A15 V3Au, point defect Mo_Au, sublattice concentration 1/8
functional: HSE
D(E) averaged from about 0.4 eV below to about 0.4 eV above EF: 0.751 states/eV per atom

monoclinic Ca2GaGeAs in P21/m, #11
functional: LDA
average volume per atom: 24.3 Å^3/atom

tetragonal Rb3NiO2 in P42/mnm, #136, (100) surface, t_film = 6.2 Å
functional: HSE
remark: doubtful: it includes the strain energy of another functional's geometry
specific surface energy: 0.44 J m⁻²

trigonal CaBe2P2 in P-3m1, #164, (11-20) surface, t_film = 9.3 Å
functional: LDA
remark: doubtful: it includes the strain energy of another functional's geometry
specific surface energy: 0.97 J m⁻²